DFT results

## TiSi3C4 (P-4m2)
GLLB-SC results
remark: doubtful
electron band mass: 0.40 m0

## InGaPAs (P2221)
LDA results
E_form: -0.26 eV/atom

## MoNi3 (Pmmm)
MACE-MPA-0 (machine-learned potential) results
Debye temperature from elastic constants: 439.0 K

## ZnGa2S2Te2 (P1)
LDA results
E_form: -0.58 eV/atom